Computed values

Formula; Symmetry; Case; Functional; Calculated Eg,opt [eV]
KAg11V4O16; Pbca; on the r2SCAN structure; r2SCAN with independent particles and HSE06's gap, where absorption reaches 1 per μm; 2.34